We ran r2SCAN+rVV10 on the ZnCr₂Te₄ (110) surface (Fd3̄m) (terminated by half a layer of Te, with Cr beneath) and found that its E_vac − EF is 4.7 eV.

We ran DFT-r2SCAN on the BaVN₂ (010) surface (Cmce) (Ba-terminated, with N beneath) and found that its E_vac − EF is 2.0 eV.

We ran DFT-r2SCAN on the (10-1) surface of Au2InGa (P21/m) (ending in Au over 2 Ga) and found that its E_vac − EF is 4.3 eV.

When the (100) surface of Ta3Ni2Si (Fd-3m) (ending in 2 Si over 2 Ni) is calculated with DFT-r2SCAN, the E_vac − EF is 5.0 eV.

We ran DFT-r2SCAN on the Ba₂GaSn₃ (001) surface (Cm) (Ga-terminated, with Ba beneath) and found that its E_vac − EF is 3.1 eV.

When the Cu₂ZnO₄ (311) surface (Fd3̄m) (terminated by 3 O, with O beneath) is calculated with DFT-r2SCAN, the E_vac − EF is 6.6 eV.

When the CeRu₂P₂ (103) surface (I4/mmm) (Ru-terminated, with P beneath) is calculated with DFT-r2SCAN, the E_vac − EF is 3.6 eV.

When the Sc₂BC₂ (001) surface (I4/mmm) (Sc-terminated, with C beneath) is calculated with DFT-r2SCAN, the E_vac − EF is 2.5 eV.

We ran DFT-r2SCAN on the Mn₂RuSn (001) surface (I4̄m2) (MnSn-terminated, with MnRu beneath) and found that its E_vac − EF is 4.4 eV.

When the CoPt₈ (100) surface (I4/mmm) (terminated by 3 Pt, with CoPt₂ beneath) is calculated with DFT-r2SCAN, the E_vac − EF is 5.2 eV.

We ran DFT-r2SCAN on the (10-10) surface of MnSn (P6/mmm) (ending in Sn over 2 Mn) and found that its E_vac − EF is 4.1 eV.

When the (10-10) surface of LaGa2 (P6/mmm) (ending in half a plane of La over Ga) is calculated with DFT-r2SCAN, the E_vac − EF is 2.6 eV.

We ran DFT-r2SCAN on the MnCo₃Ga₂ (010) surface (Cmmm) (Co-terminated, with Ga beneath) and found that its E_vac − EF is 4.7 eV.

We ran r2SCAN+rVV10 on the Ba₂BiSb₂ (110) surface (Immm) (Bi-terminated, with Sb beneath) and found that its E_vac − EF is 4.0 eV.

When the Ti₅TaC₆ (101̄) surface (C2/m) (Ti₅TaC₆-terminated, with Ti₅TaC₆ beneath) is calculated with DFT-r2SCAN, the E_vac − EF is 4.2 eV.

When the (100) surface of Y2CuGe6 (Amm2) (ending in Y2Ge2 over CuGe4) is calculated with DFT-r2SCAN, the E_vac − EF is 3.7 eV.

When the Ge₅AsTe₄ (101) surface (I4/mmm) (Te-terminated, with Ge, Te, Ge, Te, Ge and Te beneath) is calculated with r2SCAN+rVV10, the E_vac − EF is 4.7 eV.

When the Tb₃Tl₅ (001) surface (Cmcm) (Tl-terminated, with 2 Tb beneath) is calculated with DFT-r2SCAN, the E_vac − EF is 3.7 eV.

We ran DFT-r2SCAN on the (010) surface of Ag3Zn5 (Cmmm) (ending in Ag over 2 Zn) and found that its E_vac − EF is 4.7 eV.

We ran DFT-r2SCAN on the YMg₂ Laves phase (101̄1) surface (terminated by 2 Mg, with Mg beneath) and found that its E_vac − EF is 3.6 eV.

We ran DFT-r2SCAN on the (110) surface of BaAl2 (Fd-3m) (ending in half a plane of Al over BaAl) and found that its E_vac − EF is 3.2 eV.

We ran DFT-r2SCAN on the filled skutterudite LaRu₄Sb₁₂ (211) surface (Sb-terminated, with LaRu₂ beneath) and found that its E_vac − EF is 4.1 eV.

When the TiFe₂Pt (111) surface (P4/mmm) (TiFe₂Pt-terminated, with TiFe₂Pt beneath) is calculated with DFT-r2SCAN, the E_vac − EF is 4.7 eV.

When the Mn₃Co (001) surface (I4/mmm) (terminated by 2 Mn, with Mn beneath) is calculated with DFT-r2SCAN, the E_vac − EF is 3.8 eV.

We ran DFT-r2SCAN on the LiCo₂Ge (110) surface (Fm3̄m) (LiCo₂Ge-terminated, with LiCo₂Ge beneath) and found that its E_vac − EF is 3.7 eV.

When the Gd₂Cu₂Cd (201) surface (P4/mbm) (Cu-terminated, with Gd beneath) is calculated with DFT-r2SCAN, the E_vac − EF is 3.4 eV.

When the orthorhombic Mn₂B (111) surface (Mn-terminated, with 2 Mn beneath) is calculated with DFT-r2SCAN, the E_vac − EF is 4.1 eV.

We ran DFT-r2SCAN on the alpha-ThSi2-type CaSi₂ (001) surface (terminated by half a layer of Ca, with Si beneath) and found that its E_vac − EF is 3.0 eV.

We ran DFT-r2SCAN on the BaPdSi₃ (001) surface (I4mm) (terminated by half a layer of Ba, with Si beneath) and found that its E_vac − EF is 2.0 eV.

We ran DFT-r2SCAN on the Zr₈Co₂N (100) surface (C2/m) (Zr-terminated, with Zr and Co beneath) and found that its E_vac − EF is 3.2 eV.

We ran DFT-r2SCAN on the La₂RuPd₃Ge₄ (001) surface (P4̄m2) (La-terminated, with Ge beneath) and found that its E_vac − EF is 2.1 eV.

When the CaCu₄P₂ (100) surface (P4₂/mnm) (P-terminated, with Cu beneath) is calculated with DFT-r2SCAN, the E_vac − EF is 4.7 eV.